Calculated properties

According to HSE06, Ge on Si's site next to Zn on Si's site in diamond cubic Si (space group Fd-3m) (charge 0, spin 1, about Cs symmetry, nucleus: Si with 4 Si at 2.36 to 2.37 Å, 6.68 Å from the atom with the most spin, mean of 2 alike) (remark: the ground state is unsure; the isotropic part lacks core polarization) has a ²⁹Si Fermi contact term of -5.64 MHz and a ²⁹Si anisotropic hyperfine parameter b (with A∥ = a + 2b) of -2.36 MHz.
At the scalar-relativistic r2SCAN level, an isolated pair of neutral As and Tl atoms (lowest electronic state found, the interaction energy over the bare nuclei's repulsion) (remark: not checked against measurements) shows a screening function at r = 0.35 Å of 0.0836, a screening function at r = 0.4 Å of 0.0660, a screening function at r = 0.45 Å of 0.0525, a screening function at r = 0.5 Å of 0.0416, a screening function at r = 0.6 Å of 0.0265 and a screening function at r = 0.7 Å of 0.0177.
At the r2SCAN+rVV10 level, the reaction Ru(dmbd)(CO)3 → Ru(dmbd)(CO)3* (between the inhibitors; Ru(dmbd)(CO)3 = tricarbonyl(2,3-dimethylbutadiene)ruthenium) at a full inhibitor layer of butanal (bound by butanal → C4H7O* + ½ H2; 3.8 per nm²), less one molecule per cell, on bare Ru(0001) (1.57 nm² cell) (remark: not checked against measurements; the inhibitors move aside, over an unknown barrier) shows a reaction energy with the products still adsorbed, referenced to the separated reactants of -3.14 eV.
At the HSE06 on r2SCAN geometries level, an O atom (bonded to 2 In and 2 Zn; 3.97 Å from the defect) at interstitial H (charge +1; as a hydroxyl; nearest metals Ga at 2.4 Å, Zn at 2.5 Å, Zn at 2.6 Å, Zn at 3.1 Å and Ga at 3.2 Å) in amorphous phase of In-Ga-Zn-O with 5:1:3 cation stoichiometry (remark: such values missed their lab check; a learned potential made the glass; includes a lasting rearrangement of the glass) shows a C_Q (e²qQ/h) of ¹⁷O of 1.88 MHz.
According to HSE06, interstitial Cl in BN (space group F-43m) (with the pure elements as reservoirs) (remark: a lower state may be missing; not converged with the cell's size; not checked against measurements) has an E_form at the VBM (q = -1) of 23.15 eV.
According to r2SCAN+rVV10, Zn0.67Mg0.33O (wurtzite), Zr content 2.08% of cation sites, compensating cation vacancies 2.08% of cation sites (fully relaxed, single Zn30Mg16ZrO48 SQS, single domain) has a frozen-ion piezoelectric constant e33 of -0.41 C/m2, an internal-relaxation part of the piezoelectric stress coefficient e33 of 2.36 C/m2 and a C33 at fixed internal atomic coordinates of 281 GPa.
At the r2SCAN+rVV10 level, the reaction Zr-O + H2 → Zr-H + H-O of one molecule with one Zr-O bond in amorphous ZrO2 (at one 2.12 Å bond picked as typical, with the attacked Zr bonded to 7 O, and the leaving O to 3 Zr at angles of 107° and 108° to the bond) (remark: a learned potential made the glass) shows a ΔE_ZPE (free gas + empty glass → pre-reactive complex) of 0.20 eV.
According to transition-state theory on rev-vdW-DF2//r2SCAN+rVV10 (no better than guessing on published processes), the initial uptake of tricarbonyl(trimethylenemethane)ruthenium after the inhibitor butanal (100 Pa; a layer with a one-molecule gap in each cell wherever it stays) on bare ruthenium (0001) substrate compared with AlN(0001) whose uppermost Al sites are 75% NH2-capped and 25% NH3-capped (precursor partial pressure 10 Pa) (remark: this method missed its lab check on sticking probabilities; first steps on ideal surfaces, not a film's selectivity; this approach missed its lab check on selectivity; uptake on AlN is rough; uptake on Ru(0001) is rough) has a lg of the substrate-to-substrate uptake rate ratio, Ru(0001) divided by AlN, T = 150 °C of 16.2, a lg of the substrate-to-substrate uptake rate ratio, Ru(0001) divided by AlN, T = 250 °C of 13.1 and a lg of the substrate-to-substrate uptake rate ratio, Ru(0001) divided by AlN, T = 350 °C of 11.0.
According to r²SCAN, an O atom (bonded to 2 In and 1 Ga; 3.05 Å from the defect) at an O vacancy holding one H (charge -1; as H on metal; the missing O was bonded to 2 In and 1 Ga; nearest metals In at 1.8 Å, In at 2.2 Å, Ga at 2.9 Å, Ga at 3.2 Å and Ga at 3.2 Å) in amorphous In-Ga oxide (In:Ga = 2:1) (remark: such values missed their lab check; a learned potential made the glass; it may ionize in a larger cell; metals trap two of the electrons, and in HSE06 such forms are almost never as stable as charge +1) has a C_Q (e²qQ/h) of ¹⁷O of 4.27 MHz and an electric-field-gradient (EFG) asymmetry η of 0.22.
At the r2SCAN + SOC level, Re3B (space group Cmcm, orthorhombic) (r²SCAN meta-GGA geometry, axes labelled b, c, a from longest to shortest) shows a ballistic conductance per unit area across the (001) plane of 0.734 ×10¹⁵ S/m², a ballistic conductance per unit area across the (100) plane of 0.859 ×10¹⁵ S/m², a ballistic conductance per unit area across the (010) plane of 0.461 ×10¹⁵ S/m², a ballistic conductance per unit area across the (110) plane of 0.833 ×10¹⁵ S/m², a ballistic conductance per unit area across the (101) plane of 0.871 ×10¹⁵ S/m² and a ballistic conductance per unit area across the (011) plane of 0.679 ×10¹⁵ S/m².
At the r2SCAN+rVV10 level, indium-site cobalt in InSb-I shows a number of unpaired electrons (q = -1) of 3 and a Co site-projected magnetic moment inside the PAW augmentation sphere, defect charge -1 of 2.14 μ_B.
According to HSE06 ΔSCF, an O atom (bonded to 1 Si at 1.60 Å and 1 Al at 1.76 Å with an angle of 175°; 3.3 Å from the defect's centre; 1.2 Å into the amorphous Al2O3 from the interface) at a Si dangling bond (backed by three Si) (charge +1; 1.0 Å into the Si from the interface) in a stack of Al2O3 on (001) silicon (remark: atoms' shifts narrowly missed their lab check; one small model of the interface) has an O 1s core-level shift relative to the same atom in the defect-free structure of 0.43 eV.